DFT results

[RPBE//rev-vdW-DF2] an adlayer of NO on W(110), 1.14 nm² cell (remark: a forced packing, past saturation): adsorption energy per adsorbate averaged over the adlayer, 18.4 per square nanometre, negative if bound = -0.92 eV
[r²SCAN molecular dynamics] chlorinated monoclinic HfO2(-111), with 2.3 terminal Cl and 6.9 bridging Cl per nm², one impact of a neutral 25 eV Ar atom, incident along the normal, aimed at a point 0.1 Å from the highest Hf atom, on a line that passes 0.10 Å from Hf at the top and 1.27 Å from O 1.5 Å below the top, slab at 0 K (remark: one trajectory, not a mean): final kinetic energy of the remaining atoms after 234 fs = 5.58 eV, final potential energy gain after 234 fs = 8.62 eV, energy dissipated by the damping representing the surrounding solid by the end of the 234 fs run = 1.94 eV
[r²SCAN+rVV10] (Zn, Ta) co-doped SrTiO3 perovskite (1 Zn and 2 Ta on Ti sites per 4 f.u.), most favorable arrangement found, cell and ions relaxed, space group P1, referred to pseudo-cubic axes a ≤ b ≤ c (remark: this method missed its lab check; functionals disagree on whether it's polar; the cell is polar, so this may be a frozen ferroelectric's response; omits the quantum motion that keeps real SrTiO3 non-polar): soft-mode wavenumber along a = 22 cm-1, frequency of the b-polarised soft phonon = 22 cm-1, soft-mode frequency ω_s in the c direction = 22 cm-1, fraction of the a-axis ionic permittivity due to the soft mode = 0.89, fraction of the b-axis ionic permittivity due to the soft mode = 0.10, Δε_soft/ε_ion along c = 0.71
[PBEsol] perovskite cell of 8 SrTiO3 units with co-substitution of 1 Ti by Nb and 1 O by N, minimum-energy configuration among those examined, symmetry P1, at zero applied stress (remark: not checked against measurements): ω_min of the optical phonons at Γ (40-atom cell, nonanalytic term excluded) = 37 cm-1, ω_max(Γ) (optical modes, 40-atom cell, no LO-TO splitting) = 918 cm-1
[HSE06 ΔSCF on r²SCAN geometries] 4H-SiC, complex formed by boron incorporated on the carbon sublattice and a carbon monovacancy, 4H polytype, charge -1, on the C site with 4 Si at 1.89 Å, atom: Si with 2 C at 1.89 Å and 1 B at 1.99 Å, 1.8 Å from the defect (remark: such values missed their lab check; the frozen core may make Si's shifts 10 to 20% too large): Si 2p binding energy shift with respect to the corresponding site in the pristine bulk = -1.37 eV, Si 2p core-level shift with respect to the site-averaged pristine bulk value = -1.35 eV
[harmonic transition-state theory on RPBE//rev-vdW-DF2] Al(CH3)2I* -> Al(CH3)2* + I* on γ-TiAl(110) with Al termination (remark: no saddle, as the path falls straight to the products; a reactant or product has no intact minimum; further bonds break past the saddle): log₁₀(k_−1/s⁻¹), reverse step, per site with θ = 1 for each reacting adsorbate, T = 300 °C = 11.6
[RPBE//rev-vdW-DF2] CH3NH2 adsorbed on Co/Si-terminated CoSi2(110) (remark: the same calculation in rev-vdW-DF2 missed its lab check): ΔE_ads (negative for stable adsorption) = -0.65 eV, formation energy (gas-phase references: CH4, NH3, H2) = 0.51 eV
[B3LYP-D4/C-PCM with no outer waters] [Ti(C7H5O2)(OH)3(H2O)2](aq), distorted octahedral, singlet, ligand bound by 1 carboxyl O; ligand, in any protonation state: benzoate: distance from the Ti center to the coordinated carboxyl oxygen = 2.018 Å, shortest Ti–OH bond length = 1.826 Å, d_max(Ti–OH) = 1.846 Å, shortest Ti–O_w bond distance = 2.196 Å, longest Ti–OH2 bond length = 2.324 Å
[r²SCAN+rVV10] wurtzite AlN with Y on 33.3% of the cation sites, (0001) film at -2% biaxial strain, one quasi-random Al32Y16N48 cell (remark: not checked against measurements): a-axis lattice parameter = 3.279 Å, lattice parameter c = 5.280 Å
[HSE06 on r²SCAN+rVV10 geometries] ZrO2:Al (Pca2₁, 6.25% cation-site substitution, 1.56% of O sites vacant for charge balance), epitaxial constraint: polar phase (111), biaxial strain +1%, orientation of lowest energy for this phase, 1 SQS, Zr30Al2O63 (remark: not checked against measurements): highest occupied level relative to that of the polar Pca2_1 film, aligned at the anions = 0.00 eV, ΔE_CBM vs polar Pca21 film (anion alignment) = 0.00 eV
[r2SCAN] nitrogen dangling bond with two N–Si back bonds near the interface between SiO2 and Si3N4, at a depth of 3.7 Å in amorphous Si3N4 from interface 2 (remark: one site in one model; a metastable level in HSE06; the glass itself may hold the carrier; the defect moves or rebonds away from this site; the same calculation in HSE06 missed its lab check): trap energy E_T − E_V for the +2/+1 transition, with respect to the a-Si3N4 valence band = 0.07 eV
[PBEsol] Σ41 (540)[001] symmetric tilt grain boundary in CsCl-type IrAl (remark: not checked against measurements; a lower structure may exist; may depend on the cell's size): GBE (grain boundary energy) = 1.230 J m-2
[LAK on r²SCAN geometries] amorphous In-Ga-Zn oxide (In:Ga:Zn = 1:1:2), O atom (bonded to 1 In and 3 Zn; 2.55 Å from the defect) at an O vacancy holding two H (charge 0; as two H on metals; the missing O was bonded to 2 In and 2 Zn; nearest metals Zn at 2.1 Å, Zn at 2.2 Å, In at 2.2 Å, In at 2.5 Å and Zn at 3.5 Å) (remark: such values missed their lab check; a learned potential made the glass): ¹⁷O quadrupolar coupling constant C_Q = 0.73 MHz
[r2SCAN] amorphous In-Ga oxide (In:Ga = 1:1), O atom (bonded to 1 In and 2 Ga; 2.90 Å from the defect) at interstitial H (charge +1; as a hydroxyl; nearest metals Ga at 2.4 Å, Ga at 2.5 Å, In at 2.5 Å, In at 2.6 Å and Ga at 3.1 Å) (remark: such values missed their lab check; a learned potential made the glass): ¹⁷O quadrupolar coupling constant C_Q = 5.12 MHz, quadrupolar asymmetry = 0.86
[r²SCAN+rVV10] free-standing Hf0.5Zr0.5O2 slab (parent phase: monoclinic P21/c, orientation: (011), cation layers: 8), ordering: alternating Hf/Zr planes, surface substitution: O → 2 F, substitutions per face per cell: 1, cell area: 38 Å² (remark: not checked against measurements): deviation of the cation interplanar spacing d_1,2 from its bulk value (planes indexed from the higher-vacuum-level surface) = -7.2 %, deviation of the cation interplanar spacing d_2,3 from its bulk value (planes indexed from the higher-vacuum-level surface) = 2.8 %, deviation of the cation interplanar spacing d_3,4 from its bulk value (planes indexed from the higher-vacuum-level surface) = -1.2 %, deviation of the cation interplanar spacing d_4,5 from its bulk value (planes indexed from the higher-vacuum-level surface) = 0.8 %, deviation of the cation interplanar spacing d_5,6 from its bulk value (planes indexed from the higher-vacuum-level surface) = -1.1 %, deviation of the cation interplanar spacing d_6,7 from its bulk value (planes indexed from the higher-vacuum-level surface) = 2.7 %
[RPBE on rescaled r²SCAN geometries] AlNi in Pm-3m, P at a vacancy trap on the Al sublattice, P neighbouring 8 Ni and 6 Al, vacancy creation included, P from PH3 precursor giving off H2, Al removed to its elemental phase (remark: not checked against measurements): E_sol (no ZPE) = 1.25 eV, solution energy including r2SCAN zero-point energy = 1.06 eV
[LC-ωPBE-D3(BJ)/SMD//B3LYP-D4] Ge–H bond oxidation in GeH(GeH3)F-H (germanium cluster model) by aqueous H2O2, microsolvated by 3 additional H2O, c(etchant) = 1 mol/L, oxidation in multiple steps (remark: this method missed its lab check; the change with temperature is unreliable; ωB97M-V's barriers for Ge and SiGe are far above those from measured etch rates): log10 of the Eyring rate constant per bond (s⁻¹) at 80 °C and 1 M etchant = -12.9
[r2SCAN] SnO2 (P42/mnm) at a substitutional Nb doping level of 5.7×10²⁰/cm³ (2.08% of Sn positions), periodic array of neutral dopants, at the undoped r2SCAN lattice, site symmetry mmm (remark: not checked against measurements): interatomic distance from Nb averaged over its first nearest neighbors (1NN) = 1.999 Å, length of the shortest bond to niobium = 1.996 Å, longest Nb nearest-neighbor bond length = 2.005 Å, deviation of the niobium position from the ideal site = 0.00 Å, average nearest-neighbor distance of the replaced atom in the undoped crystal = 2.064 Å
[r2SCAN] In-Ga-Zn oxide (amorphous, 3:1:2 metal atomic ratio), O atom (bonded to 2 In and 1 Ga; 2.77 Å from the defect) at an O vacancy holding one H (charge -1; as H on metal; the missing O was bonded to 3 In; nearest metals In at 1.5 Å, In at 2.2 Å, Ga at 2.5 Å, In at 2.7 Å and In at 3.5 Å) (remark: such values missed their lab check; a learned potential made the glass; it may ionize in a larger cell; metals trap two of the electrons, and in HSE06 such forms are almost never as stable as charge +1; includes a lasting rearrangement of the glass): ¹⁷O quadrupolar coupling constant C_Q = 4.99 MHz, quadrupolar asymmetry = 0.28
[r2SCAN] Si vacancy near the HfO2/Si(001) interface, in Si, 4.6 Å from interface 1 (upper Si(001) face in contact with HfO2), site coordinated by 4 Si (remark: one site in one model; one charge is only metastable; the defect moves or rebonds away from this site; not converged with the cell's size; the same calculation in HSE06 missed its lab check): thermodynamic charge-state transition energy (-1/-2) from the top of the silicon valence band = 1.02 eV
[r²SCAN+rVV10] Fe adatom on free-standing 1L 1H-MoTe2 with one top-face Te atom exchanged for O, transition state for permeation through the layer: atom height above the monolayer mid-plane = -1.47 Å, Fe Bader charge = 0.24 e, Hirshfeld atomic spin moment, Fe = 2.11 Bohr magnetons, total spin magnetic moment = 2 Bohr magnetons, closest Fe–Mo distance = 2.12 Å, closest Fe–Te distance = 2.42 Å
[CCSD(T)//ωB97X-D3(BJ)] Cl atom loss from gaseous SiCl2Br2 to form SiClBr2 (remark: not checked against measurements): bond dissociation energy D_0 = 4.56 eV
[PBE0-D3(BJ)//ωB97X-D3(BJ)] gaseous RhCp(PH3), name: (cyclopentadienyl)(phosphine)rhodium (remark: not checked against measurements): vertical photodetachment energy of the anion = 1.13 eV
[ωB97M-V//ωB97X-D3(BJ)] gas-phase dissociative electron attachment e⁻ + W(NtBu) → W + NtBu⁻ (remark: not checked against measurements; a ground state's spin is unsure): 0 K thermochemical threshold energy = 5.08 eV
[PBEsol ΔSCF on r²SCAN+rVV10 geometries] bare Ir(111), C atom (bonded to H, 2 C and Pt, and to Ir of the surface) of intact adsorbed Pt(MeCp)Me3, coverage 0.98 per nm² (remark: its lab check passed, but had no case like this): C 1s core-level binding energy relative to E_F (calibrated against one experimental peak) = 284.37 eV
[r²SCAN+rVV10] antipolar orthorhombic Pbca HfO2 with a cerium cation fraction of 25%, stress-free, Hf24Ce8O64 SQS supercell, one configuration: unit-cell volume per cation site = 34.97 Å3
[r2SCAN] P diffusion along the Σ5 (210)[001] symmetric tilt grain boundary in fcc Cu (remark: this method missed its lab check): relative energy of substitutional P, referenced to the most stable P state there = 0.00 eV, energy of the P–vacancy pair on the Cu lattice sites above the P ground-state configuration there = 0.36 eV, energy of the P interstitial/interstitialcy relative to the lowest-energy P configuration there = 0.18 eV
[LAK on r²SCAN geometries] amorphous In-Zn oxide (In:Zn = 1:3), Zn atom (bonded to 3 O and 1 H; to 4 O without the defect; 1.73 Å from the defect) at interstitial H (charge -1; as H on metal; nearest metals Zn at 1.6 Å, Zn at 1.7 Å, Zn at 2.6 Å, Zn at 2.6 Å and Zn at 2.8 Å) (remark: such values missed their lab check; a learned potential made the glass; usually not the lowest form at this charge; includes a lasting rearrangement of the glass): electric quadrupole interaction constant C_Q(⁶⁷Zn) = 20.1 MHz
[HSE06 on r²SCAN geometries] In-Ga-Zn oxide (amorphous, 4:2:3 metal atomic ratio), In atom (bonded to 6 O; to 5 O without the defect; 3.51 Å from the defect) at interstitial H (charge -1; as H on metal; nearest metals In at 1.8 Å, In at 2.0 Å, Ga at 2.1 Å, In at 2.6 Å and In at 3.5 Å) (remark: such values missed their lab check, which had only other elements; a learned potential made the glass; usually not the lowest form at this charge; the sign means little, as η is near 1): ¹¹⁵In nuclear quadrupole coupling constant (C_Q) = -322 MHz
[r2SCAN] amorphous In2O3, O atom (bonded to 4 In; 3.27 Å from the defect) at an O vacancy (charge +2; the missing O was bonded to 3 In; nearest metals In at 2.1 Å, In at 2.5 Å, In at 3.3 Å, In at 3.4 Å and In at 3.5 Å) (remark: such values missed their lab check; a learned potential made the glass; includes a lasting rearrangement of the glass; the sign means little, as η is near 1): ¹⁷O quadrupolar coupling constant C_Q = 2.75 MHz, quadrupolar asymmetry = 0.97
[HSE06+rVV10 on r²SCAN+rVV10 geometries] one cobalt atom on an unsupported 1T-phase PtSe2 monolayer with one selenium vacancy on the upper side, as adsorbed, incident from above, supercell with 47 atoms in the sheet: E_HOMO vs. vacuum level on the side with the atom = -5.89 eV, LUMO energy referenced to vacuum at the atom-bearing face = -4.40 eV
[LAK on r²SCAN geometries] amorphous InGaZnO4 of low density (5.53 g/cm³), Zn atom (bonded to 4 O at 1.88 to 2.07 Å), defect-free, quenched sample 4 (remark: such values missed their lab check; a learned potential made the glass): electric quadrupole interaction constant C_Q(⁶⁷Zn) = 28.7 MHz